CsRb3Au2Bi2 [Pm] was studied in MACE-MPA-0+D3(BJ) (machine-learned potential), where its Hill shear modulus equals 6.20 GPa, its aggregate Young's modulus Y (VRH) equals 16.63 GPa, its highest zone-center phonon frequency of the computed cell equals 151.7 cm⁻¹, its Voigt-Reuss-Hill Poisson ratio ν_VRH equals 0.341, its polycrystalline P-wave velocity equals 2.007 km s⁻¹ and its S-wave velocity of the polycrystalline material equals 0.987 km s⁻¹.
Within r2SCAN, Th₂NiMgN₄ [Pmm2] (remark: without LO-TO splitting) is found to have a highest-frequency Γ mode without LO–TO splitting of 601 cm⁻¹.
Within GFN1-xTB (tight binding), ordered PbS₀.₂₅Se₀.₅Te₀.₂₅ [R3m] (+1.5% biaxial strain in the (11-20) plane) is found to have a strain-induced change in total energy of 3.731 meV per atom and a half-trace of the in-plane stress tensor (compression negative) of 1.349 GPa.
γ''-Ni₃Nb was studied in r²SCAN+rVV10, where its D(E) averaged from about 0.4 eV below to about 0.4 eV above EF equals 0.482 states/eV per atom.
Mo₃TaW₂ [P2/m] was studied in r2SCAN, where its mean atomic volume equals 16.1 Å³/atom.
L10 AlMn (-1% uniaxial strain along [100]) was studied in r2SCAN, where its net magnetization equals 1.36 μ_B/atom.
ordered Mg₀.₅Zn₀.₅SiSb₁.₅P₀.₅ [P1] (-0.8% uniaxial strain along [001]) was studied in PBEsol+D3, where its computed smallest direct gap equals 0.696 eV.
Al₂PtCa [R3m] was studied in MS2, where its D(E) averaged from about 0.2 eV below to about 0.2 eV above EF equals 0.408 states/eV per atom and its mean Fermi speed equals 7.136 10⁵ m/s.